With r2SCAN+rVV10, we obtain for perovskite BaTiO3 with 1 Bi for Ba and 1 Sc for Ti in 8 formula units (one quasi-random cell, stress-free, space group R3m) (remark: not checked against measurements) a fraction of O character at the top of the valence band of 0.99, a fraction of Ti character at the bottom of the conduction band of 0.87 and a fraction of O character at the bottom of the conduction band of 0.11.